Simulation summary

added helium atom in amorphous Ta₃₆Si₁₄N₅₀, in one cell, at the highest saddle of the easiest endless path, with nearby atoms Ta 1.84, Si 2.06, N 2.17 Å away, without zero-point energy by PBEsol on rescaled r2SCAN geometries (remark: not checked against measurements; for H in metallic glasses such barriers are mostly above the measured ones; a learned potential made the glass) => activation energy of permeation (per atom, from He gas) 3.68 eV, activation energy of diffusion 3.06 eV